Simulation summary

Compound; Space group; Theory; net magnetic moment μ [μB/atom]
triclinic Rb2ZnPu3O12; P-1; r²SCAN+U; 0.11